Within HSE06 hybrid DFT, a two-dimensional crystal of U₂O₄BrCl is found to have a net magnetization of 0.2 Bohr magnetons per atom.